First-principles data

GGA-PBEsol run on La₂Cd₃Ga₂ [C2/m, #12] finished: energy of formation = -0.4 eV per atom
r²SCAN run on VIr₂ [I4₁/amd, #141] finished: energy of formation = -0.5 eV per atom
vdW-DF2 run on Cs4CrSe2S2 [C2] (remark: doubtful: it includes the strain energy of another functional's geometry) finished: energy of formation = -1.2 eV per atom
SevenNet-l3i5 (machine-learned potential) run on Zr₃Mn₃Ir₃Si₂Ge [Imm2, #44] finished: energy of formation = -0.5 eV per atom
PET-OMAD-S (machine-learned potential) run on Cs₄BeP₂ [R-3m, #166] finished: energy of formation = -0.4 eV per atom
MACE-MPA-0 (machine-learned potential) run on Ta₃NbC₄ [R-3m, #166] finished: energy of formation = -0.6 eV per atom
SevenNet-0 (machine-learned potential) run on ScZr₂Al [P4/mmm, #123] (remark: doubtful: it relaxed to a cell whose proportions differ from the given one's by over 8%) finished: energy of formation = -0.3 eV per atom
r2SCAN+D3(BJ) run on RbBrF₂ [R-3m, #166] finished: energy of formation = -2.0 eV per atom
HSE run on GaAl₄N₅ [I-4, #82] finished: energy of formation = -1.3 eV per atom
SevenNet-l3i5 (machine-learned potential) run on BaSrPt4GeSb3 [I212121] finished: energy of formation = -0.8 eV per atom
GGA-PBEsol run on MgZr₂Au₃ [P4/mmm, #123] finished: energy of formation = -0.6 eV per atom
SOGGA11 run on In₇AlP₄As₄ [Pm, #6] (remark: doubtful: it includes the strain energy of another functional's geometry) finished: energy of formation = -0.2 eV per atom
MS1 run on NbCo₄Al₅ [P4/mmm, #123] (remark: doubtful: it includes the strain energy of another functional's geometry) finished: energy of formation = -0.6 eV per atom
PET-OMAD-S (machine-learned potential) run on CaCuSn [P-62m, #189] finished: energy of formation = -0.4 eV per atom
GGA-PBEsol run on AuGa₅Te₈ [P-42m, #111] finished: energy of formation = -0.2 eV per atom
r²SCAN run on Cs₄CuBr₃ [Cmmm, #65] finished: energy of formation = -1.4 eV per atom
HSE run on TaMo₂C₂ [P4/mbm, #127] (remark: doubtful: it includes the strain energy of another functional's geometry) finished: energy of formation = 0.2 eV per atom
DFT-LDA run on In₃AlAs₄ [P3m1, #156] (remark: doubtful: it includes the strain energy of another functional's geometry) finished: energy of formation = -0.3 eV per atom
PET-OMat-S (machine-learned potential) run on Ta4SeS11 [Pm] (remark: doubtful: it includes the strain energy of another functional's geometry) finished: energy of formation = -0.8 eV per atom
HSE run on Rb2RuI6 [Fm-3m] (remark: doubtful: it includes the strain energy of another functional's geometry) finished: energy of formation = -0.9 eV per atom
HSE run on TiAg3Zn12 [P4/mmm] finished: energy of formation = -0.1 eV per atom
SOGGA run on PbCGe₂Si₆ [Cm, #8] finished: energy of formation = 0.3 eV per atom
PET-MAD-S 1.6+D3(BJ) (machine-learned potential) run on RbNaZnS₂ [C2/c, #15] finished: energy of formation = -1.3 eV per atom
GGA-PBEsol run on m-LaVO₄ finished: energy of formation = -3.1 eV per atom
PET-OMat-S (machine-learned potential) run on Ir₄Co₆AgRh [Fmm2, #42] finished: energy of formation = 0.1 eV per atom
r2SCAN+rVV10+SOC run on Pd₇Au₅ [C2/m, #12] (remark: doubtful: it includes the strain energy of another functional's geometry) finished: energy of formation = -0.1 eV per atom
PET-OMAD-S (machine-learned potential) run on AlGa₃P₂As₂ [P-1, #2] finished: energy of formation = -0.2 eV per atom
HSE run on KBaSb [F-43m, #216] finished: energy of formation = -0.9 eV per atom
LAK run on Nb₅TaGe₄ [P4/m, #83] (remark: doubtful: it includes the strain energy of another functional's geometry) finished: energy of formation = -0.4 eV per atom
HSE run on Co₂PdNi₆ [C2/m, #12] (remark: doubtful: it includes the strain energy of another functional's geometry) finished: energy of formation = -0.1 eV per atom
r²SCAN run on CdGa₂SnO₆ [C2/c, #15] finished: energy of formation = -1.8 eV per atom
MACE-MPA-0+D3(BJ) (machine-learned potential) run on Na₂BeGeSe₄ [I-4, #82] finished: energy of formation = -0.8 eV per atom